First-principles data

C-type yttrium oxide, H_i–Vac_Y complex, charge -1, spin 1/2, on the Y site with 6 O at a mean 2.28 Å, about C1 symmetry, nucleus: Y with 6 O at 2.19 to 2.31 Å, 2.29 Å from the atom with the most spin by HSE06 (remark: this charge is never the stable one; the isotropic part lacks core polarization) -> ⁸⁹Y HFC principal value (smallest in magnitude) 7.33 MHz, ⁸⁹Y principal hyperfine coupling constant (intermediate in magnitude) 7.54 MHz, largest-magnitude principal component of A(⁸⁹Y) 7.99 MHz